Within r2SCAN+rVV10, ordered CdGeAs₀.₅P₁.₅(201) surface (C2, no. 5) is found to have an E_surf of 0.84 J/m².